Simulation summary

r²SCAN run on ZrTe2 (P21/m) finished: bulk modulus = 51 GPa
PET-OMAD-S (machine-learned potential) run on SrAgSi3 (No. 107) finished: bulk modulus = 78 GPa